First-principles data

| formula | system | functional | remark | result |
|---|---|---|---|---|
| AlMe3 adsorbed on β-Si3N4(0001) with 6.0 Cl and 6.0 NH per nm² | coverage 0.67 per nm², intact | ωB97M-V//r²SCAN+rVV10 | not checked against measurements; at best metastable, as a reacted form is lower in r2SCAN+rVV10 | adsorption energy (against half a free Al2Me6 molecule) 0.06 eV |
| isolated Xe atom on a suspended pristine bilayer of hexagonal SiO₂ | - | rev-vdW-DF2 on r²SCAN+rVV10 geometries | r2SCAN+rVV10 missed its lab check on the few such cases measured | adsorption energy (in its physisorption well, negative if bound) -0.146 eV; energy relative to the free gas (in its well within the opening) 0.95 eV |
| O adsorbed on Rh(110) | 1.6 O atoms/nm², most stable site | RPBE on rescaled rev-vdW-DF2 geometries | the same calculation in rev-vdW-DF2 missed its lab check on pure metals | adsorption energy (O taken from gaseous H2O minus H2, negative if exothermic) 0.43 eV |
| clean GaAs(001)-c(4×4)β | reaction As2(g) → As2* (adsorption of a growth species), 1.28 nm² cell | rev-vdW-DF2//r²SCAN+rVV10 | not checked against measurements; a bond of the slab itself opens; includes a rearrangement of the surface | adsorption energy (negative if bound) -1.02 eV |